First-principles data

KTlCl2 (P-3m1); LDA; lowest optical phonon at the zone centre (negative if imaginary) 50.83 cm⁻¹
ordered Ge₀.₅Si₀.₅O₂ (Cmmm, No. 65), biaxially strained by -2% in the (001) plane; rigid-ion Morse (force field); lowest optical phonon at the zone centre (negative if imaginary) 161.7 cm⁻¹
2H delafossite InCuO₂; r2SCAN; lowest optical phonon at the zone centre (negative if imaginary) 37.33 cm⁻¹
NaTl-type CdLi; PBE; lowest optical phonon at the zone centre (negative if imaginary) 111.1 cm⁻¹
ordered Hg₀.₅Mg₀.₅Te (P6₃mc, No. 186); MACE-MPA-0 (machine-learned potential); lowest optical phonon at the zone centre (negative if imaginary) 19.48 cm⁻¹
InGaP2 (R3m), on the lattice of InGaAs2; r2SCAN; lowest optical phonon at the zone centre (negative if imaginary) 73.87 cm⁻¹
CoBr2 (P-3m1); LDA; lowest optical phonon at the zone centre (negative if imaginary) 100.6 cm⁻¹
wurtzite SiGe (P63mc), -2% uniaxial strain along [1-100]; PET-MAD-S 1.6 (machine-learned potential); lowest optical phonon at the zone centre (negative if imaginary) 81.42 cm⁻¹
tetragonal BiOI, ε_biax = +1.6% in the (001) plane, all other strains zero; PBE+D3(BJ); lowest optical phonon at the zone centre (negative if imaginary) 39.02 cm⁻¹; mean electronic relative permittivity 7.866; long-wavelength refractive index (mean over directions) 2.805
Al₂TlP₃ (I-4m2, No. 119); PET-OMat-S (machine-learned potential); lowest optical phonon at the zone centre (negative if imaginary) 65.68 cm⁻¹
TiO2 (P42/nmc); PET-OMat-S (machine-learned potential); lowest optical phonon at the zone centre (negative if imaginary) -62.58 cm⁻¹
LaScSi2O7 (C2), on the lattice of LuScSi2O7; MACE-MPA-0 (machine-learned potential); lowest optical phonon at the zone centre (negative if imaginary) 61.63 cm⁻¹
ordered Cd₀.₅Hg₀.₅Te (P3m1, No. 156), -3% axial strain in the [11-20] direction; PBEsol; lowest optical phonon at the zone centre (negative if imaginary) 22.04 cm⁻¹
HgIn (R-3m), +1.2% biaxial strain in the (0001) plane; PBEsol; lowest optical phonon at the zone centre (negative if imaginary) 65.19 cm⁻¹
NiPt₃Hf₄Ge₄ (R3m, No. 160); MACE-MPA-0 (machine-learned potential); lowest optical phonon at the zone centre (negative if imaginary) 45.35 cm⁻¹
HfSn2GeO8 (Pm); SevenNet-l3i5 (machine-learned potential); lowest optical phonon at the zone centre (negative if imaginary) 36.99 cm⁻¹
Ni₂CoFe (Pmm2, No. 25); MACE-MPA-0 (machine-learned potential); lowest optical phonon at the zone centre (negative if imaginary) 140.4 cm⁻¹
Pt₂Al (I4/mmm, No. 139); r2SCAN; lowest optical phonon at the zone centre (negative if imaginary) 67.35 cm⁻¹
NbS₂, atomically thin sheet, biaxial in-plane strain ε = +1.5%; MACE-MPA-0 (machine-learned potential); lowest optical phonon at the zone centre (negative if imaginary) 172.9 cm⁻¹
GaYScN₃ (P3m1, No. 156); PBEsol; lowest optical phonon at the zone centre (negative if imaginary) 93.56 cm⁻¹; mean electronic relative permittivity 9.800; long-wavelength refractive index (mean over directions) 3.131
ordered Si₀.₁₂₅Ge₀.₈₇₅ (Amm2, No. 38), +2% axial strain in the [010] direction; PBE; lowest optical phonon at the zone centre (negative if imaginary) 60.57 cm⁻¹
InScNP (P3m1), +0.75% biaxial strain in the (0001) plane; PET-OMAD-S (machine-learned potential); lowest optical phonon at the zone centre (negative if imaginary) 94.36 cm⁻¹
NaSrIn3P4 (P-43m); MACE-MPA-0 (machine-learned potential); lowest optical phonon at the zone centre (negative if imaginary) 51.67 cm⁻¹
HgPb₅S₆ (P-6m2, No. 187); PET-OMat-S (machine-learned potential); lowest optical phonon at the zone centre (negative if imaginary) 17.16 cm⁻¹
ordered Hf₀.₅Zr₀.₅Se₂, atomically thin sheet, +1% uniaxial strain along the shortest lattice vector; LDA; lowest optical phonon at the zone centre (negative if imaginary) 50.53 cm⁻¹
ordered CdSe₀.₅Te₀.₅ (R3m, No. 160), ε_biax = +2% in the (0001) plane, all other strains zero; PBE+D3(BJ); lowest optical phonon at the zone centre (negative if imaginary) 30.31 cm⁻¹
ZrNCl, atomically thin sheet, uniaxial ΔL/L0 = +1.5% along the in-plane direction orthogonal to a shortest lattice vector; SevenNet-0 (machine-learned potential); lowest optical phonon at the zone centre (negative if imaginary) 98.99 cm⁻¹
In4PAs3 (P-43m); PBEsol; lowest optical phonon at the zone centre (negative if imaginary) 50.82 cm⁻¹
Al₂In₄N₅P (P3m1, No. 156); MACE-MPA-0 (machine-learned potential); lowest optical phonon at the zone centre (negative if imaginary) 44.30 cm⁻¹
In2SeS (R3m); PBEsol+D3(BJ); lowest optical phonon at the zone centre (negative if imaginary) 41.55 cm⁻¹
SnAl₂MgO₆ (R32, No. 155); rigid-ion Morse (force field); lowest optical phonon at the zone centre (negative if imaginary) -191.3 cm⁻¹
ZrSi5Ge6 (P3m1); PET-MAD-S 1.6 (machine-learned potential); lowest optical phonon at the zone centre (negative if imaginary) -33.86 cm⁻¹